Co solute at the (11-24)[1-100] symmetrical tilt grain boundary in hcp Ru, substituted for the most compressed Ru atom, one solute atom per 0.65 nm² of grain boundary by DFT-r2SCAN (remark: this method missed its lab check) => dopant or impurity segregation energy, bulk Ru substitutional site as zero (negative if trapped) -0.18 eV